Computed values

An O atom (bonded to C, and to Hf of the surface; O-C 1.27 Å, O-surface Hf 2.20 Å) of intact adsorbed dicobalt hexacarbonyl tert-butylacetylene on bare monoclinic HfO2(-111) (coverage 0.76 per nm²) was studied in r²SCAN on r²SCAN+rVV10 geometries (remark: at best metastable, as a reacted form is lower), where its Bader charge of O (ground state) equals -1.23 e, its Bader charge of O (with the core hole, counting its charge) equals -0.74 e and its adsorbate's gain of Bader electrons with the core hole (which overstates the charge transfer) equals 0.24.
An O atom (bonded to 3 Mo at 2.07 to 2.18 Å; 3.3 Å from the defect's centre; 1.3 Å outside the electrode's outer plane) at Ti on Al's site (2.3 Å into the amorphous Al2O3 from the electrode's outer plane) in a stack of Mo(110)/a-Al$_2$O$_3$/Mo(110) MIM structure with 6.2 added oxygen atoms per nm² was studied in r²SCAN (remark: one small model of the interface; the stack has a lower, rebuilt form; includes a wider rearrangement of the stack; atoms move off their sites), where its Bader charge of O (ground state) equals -1.23 e.
Within r²SCAN on r²SCAN+rVV10 geometries, a surface O atom (bonded to 2 Ir, and to C of the adsorbate; 0.4 Å above the adsorbate-free surface's top heavy atom) beside intact adsorbed CpH on Ir(111) with one fcc-bound O atom per four top-layer Ir atoms (2×2 periodicity) (0.98 nm⁻² coverage) (remark: a bond of the surface opens) is found to have a Bader charge of O (ground state) of -0.99 e and a Bader charge of O (with the core hole, counting its charge) of -0.69 e.
Within r²SCAN on r²SCAN+rVV10 geometries, an O atom (bonded to C; O-C 1.15 Å; one of 2 alike) of intact adsorbed Mo(CO)6 on bare TiSi$_2$ (001) substrate (C54 phase) (0.64 nm⁻² coverage) (remark: the thin slab distorts; the surface is metastable, as it has a lower form; at best metastable, as a reacted form is lower; a charge-transfer final state, so the main line may lie higher) is found to have a Bader charge of O (with the core hole, counting its charge) of -0.73 e and an adsorbate's gain of Bader electrons with the core hole (which overstates the charge transfer) of 0.76.
The complex formed by an O vacancy and a H interstitial in quartz-type germanium(IV) oxide (defect charge of -1) was studied in r²SCAN (remark: the vacancy's electrons may be shared out unevenly), where its Bader charge of O (mean over 2 atoms 3.4 Å from the defect's centre) equals -1.26 e, its Bader charge of O (mean over 2 atoms 3.8 Å from the defect's centre) equals -1.26 e, its Bader charge of O (mean over 2 atoms 4.2 Å from the defect's centre) equals -1.26 e and its Bader charge of O (mean over 2 atoms 4.5 Å from the defect's centre) equals -1.26 e.
Within r²SCAN on r²SCAN+rVV10 geometries, a surface O atom (bonded to 2 La, and to Zr of the adsorbate; 0.2 Å below the adsorbate-free surface's top heavy atom; one of 2 alike) beside the adsorbed product of the step O-H* + O-Zr(NEtMe)3* → (O)2Zr(NEtMe)2* + HNEtMe (earlier: Zr(NEtMe)4 binds at O-H and loses NEtMe as HNEtMe) on hydroxylated hexagonal La2O3(0001), with 10.0 OH per nm² (coverage 0.83 per nm²) (remark: one of several forms of this termination; the surface is metastable, as it has a lower form; the product may have lower forms; a little less sure, as it converged slowly) is found to have a Bader charge of O (with the core hole, counting its charge) of -0.81 e.
An O atom (bonded to C; one of 3 alike) of intact adsorbed W(CO)6 on W(110) (clean surface) (0.88 nm⁻² coverage) was studied in r²SCAN on r²SCAN+rVV10 geometries (remark: partly dissociated, with a bond stretched by over 18%; at best metastable, as a reacted form is lower; a charge-transfer final state, so the main line may lie higher), where its Bader charge of O (with the core hole, counting its charge) equals -0.71 e and its adsorbate's gain of Bader electrons with the core hole (which overstates the charge transfer) equals 0.86.
The complex formed by a Mg atom occupying a Ga lattice site and a N atom occupying an O lattice site in beta-gallium sesquioxide (q = 0, sites: O (3 Ga at 1.84–1.94 Å) and Ga (6 O at 1.94–2.07 Å)) was studied in r²SCAN, where its Bader charge of O (mean over 2 atoms 2.2 Å from the defect's centre, the lower in value of 2 sorts there) equals -1.33 e, its Bader charge of O (one atom 2.2 Å from the defect's centre, the higher in value of 2 sorts there) equals -0.94 e, its Bader charge of O (mean over 2 atoms 2.4 Å from the defect's centre) equals -1.35 e, its Bader charge of Ga (mean over 2 atoms 2.6 Å from the defect's centre) equals 1.83 e, its Bader charge of Ga (mean over 2 atoms 3.0 Å from the defect's centre) equals 1.89 e and its Bader charge of O (one atom 3.0 Å from the defect's centre) equals -1.35 e.